DFT results

Pr₂CF₂ (P3̄m1); BSE on r²SCAN; linear dichroism in C K-edge XAS: 1.40 Mb; BSE core-exciton binding energy of the first C K-edge peak: -2.5 eV
Tb₂CF₂ (P3̄m1); BSE on r²SCAN; linear dichroism in C K-edge XAS: 1.60 Mb; BSE core-exciton binding energy of the first C K-edge peak: -2.4 eV
CuBC₄N₄ (P4̄3m); BSE on r²SCAN; linear dichroism in C K-edge XAS: 0.00 Mb; BSE core-exciton binding energy of the first C K-edge peak: 4.4 eV
otavite (CdCO₃); BSE on r²SCAN; linear dichroism in C K-edge XAS: 26.10 Mb; BSE core-exciton binding energy of the first C K-edge peak: 3.6 eV